Calculated properties

1. rock-salt RbI in Fm-3m: r²SCAN density 3.48 g/cm^3, energy above the convex hull of competing phases -284 meV per atom, cohesive energy of the solid 2.73 eV atom⁻¹ [experiment: density = 3.577 g/cm³ (single crystal, 240 K), cohesive energy = 2.7 eV per atom]
2. Y5AuTe4 in I4/m, (001) surface: r²SCAN (remark: on (001), C next to Y, H to Au and Y) r2SCAN CH₄* dissociation barrier 1.06 eV, ΔE‡_diss from CH₄(g) (r²SCAN) 0.886 eV, final-state energy for CH₄ dissociation onto adjacent sites (r2SCAN) -0.05 eV, r2SCAN saddle-point energy for CH₄ dissociation 0.89 eV
3. monoclinic V₃IrO₉ in C2/c, element: O, u: V 0: r2SCAN+U with 0 eV on V O vacancy formation energy E_vac at the surface 1.96 eV
4. tetragonal GaCuGeTe₄ in I-4: HSE calculated VBM–CBM gap 0.79 eV
5. tetragonal Cd₂KSb₂ in I4/mmm: r2SCAN+rVV10 density 5.64 g/cm^3, energy above the convex hull of competing phases 44 meV per atom, cohesive energy of the solid 2.12 eV atom⁻¹, density of states at the Fermi energy 0.40 per eV per atom
6. tetragonal BeHgSe₂ in I-42d: HSE calculated VBM–CBM gap 1.86 eV
7. tetragonal Al₂Zr₃ in P4₂/mnm: r²SCAN G-modulus 69 GPa, Young's modulus (Y) 172 GPa
8. CuAu-ordered In₀.₅Ga₀.₅Sb in P-4m2, (100)-oriented surface: r²SCAN (remark: on the InSb side of (100), C next to In, O to In and Sb) ΔE‡_diss from CO₂(g) (r²SCAN) 1.808 eV